1. the gas-phase ion-pair formation e⁻ + AlH(NMe3) → AlH⁻ + NMe3⁺ + e⁻: CCSD(T)//ωB97X-D3(BJ) (remark: not checked against measurements) thermodynamic energy threshold E_thr at 0 K 8.37 eV
2. clean monoclinic ZrO₂(1̄11) surface, C atom (bonded to 3 H and Si; one of 3 alike) of intact adsorbed SiMe3Cl, surface concentration Γ = 0.75 nm⁻²: r²SCAN+rVV10 (remark: at best metastable, as a reacted form is lower) r(C-H) 1.09 Å, r(C-Si) 1.86 Å, height along the surface normal, measured from the adsorbate-free slab's topmost heavy atom 4.3 Å
3. C on Si's site near the interface of SiO2 on 4H-SiC(1-100), 1.1 Å into the 4H-SiC from interface 1, at a site bonded to 3 C + 1 O: HSE06 (remark: one site in one model; one charge is only metastable; this method missed its lab check) defect level (0/-1) above EV of a-SiO₂ 5.82 eV, EC − Et (0/-1, a-SiO₂) 1.65 eV, 0/-2 CTL referenced to the 4H-SiC VBM 3.51 eV, 0/-2 defect level measured down from the conduction-band bottom of 4H-SiC -0.37 eV, defect level (0/-2) above EV of a-SiO₂ 5.66 eV, EC − Et (0/-2, a-SiO₂) 1.82 eV
4. low-density amorphous InGaZnO₄ (4.75 g/cm³), O atom (bonded to 1 In, 1 Ga and 2 Zn; 3.26 Å from the defect) at an O vacancy holding one H (charge -1; as H on metal; the missing O was bonded to 1 In, 2 Ga and 1 Zn; nearest metals Ga at 1.9 Å, Ga at 2.2 Å, In at 2.3 Å, Ga at 2.9 Å and Zn at 3.0 Å): r2SCAN (remark: not checked against measurements; a learned potential made the glass; metals trap two of the electrons, and in HSE06 such forms are almost never as stable as charge +1; without the cell's charged background, about 0.2 eV higher per unit of positive charge; with the core hole its sign may differ) O 1s XPS binding energy shift (initial-state approximation) referenced to the mean of all O sites in the defect-free film 0.28 eV, O 1s binding energy shift without final-state effects, relative to the same atom in the absence of the defect -0.20 eV